* Hg3ZnS2Te2 (Pmm2): DFT (PBEsol) lowest optical-branch frequency at the BZ center (negative for an imaginary mode) 11.88 cm⁻¹
* Al2B3P4As (R3m, #160): r2SCAN meta-GGA lowest optical-branch frequency at the BZ center (negative for an imaginary mode) 84.17 cm⁻¹
* TiNb2Sn (P42/mmc, #131): optB88-vdW electronic DOS in a window of about ±0.2 eV centered on the Fermi energy 1.606 states/eV per atom
* Ba2Au4ZnGaIn2 (C222), +2% biaxial strain in the (001) plane, other dimensions held: MACE-MPA-0 (machine-learned potential) lowest optical-branch frequency at the BZ center (negative for an imaginary mode) 23.77 cm⁻¹
* CdHgZn2S4 (R3m, #160), -4.5% [11-20] uniaxial strain: DFT (PBEsol) strain energy per atom 9.132 meV per atom, uniaxial stress (tension positive) -2.968 GPa
* 27R-silicon carbide, +1.5% [1-100] uniaxial strain: DFT (PBEsol) lowest optical-branch frequency at the BZ center (negative for an imaginary mode) 97.57 cm⁻¹
* Ga3Al2P2Bi3 (R3m, #160): DFT-LDA electronic DOS in a window of about ±0.2 eV centered on the Fermi energy 0.110 states/eV per atom
* SrMg2O3 (Immm, #71): G0W0+BSE n(589 nm) with excitonic effects 1.910
* Mg3Sc2Ru (P4/mmm): r2SCAN meta-GGA average volume per atom 20.9 Å3/atom
* Ga6AlAsSb6 (Imm2), +0.5% uniaxial strain along [100]: DFT (PBEsol) lowest optical-branch frequency at the BZ center (negative for an imaginary mode) 38.25 cm⁻¹
* PbSnSSe (R3m, #160), (0001) in-plane biaxial strain of -3%, no out-of-plane cell relaxation: SevenNet-0 (machine-learned potential) strain energy per atom 16.23 meV per atom, average of the two in-plane principal stresses (tension taken as positive) -3.304 GPa
* FeCo2Pt (P4/mmm, #123): DFT (PBEsol) formation energy from the elements -0.08 eV atom⁻¹
* Sr2Au3Ge (R-3m, #166), -0.75% biaxial strain parallel to (0001): r2SCAN-L electronic DOS in a window of about ±0.2 eV centered on the Fermi energy 0.424 states/eV per atom, strain energy per atom 1.338 meV per atom, average of the two in-plane principal stresses (tension taken as positive) -0.933 GPa
* 1T-palladium disulfide: r2SCAN+D3(BJ) electronic DOS in a window of about ±0.4 eV centered on the Fermi energy 0.302 states/eV per atom, Γ-point frequency of the computational cell's topmost phonon branch 333.6 cm⁻¹
* Pb2CdSnTe4 (R3m): DFT (PBEsol) average volume per atom 31.2 Å3/atom
* HfTiSi (P-62m, #189): DFT-LDA average volume per atom 16.4 Å3/atom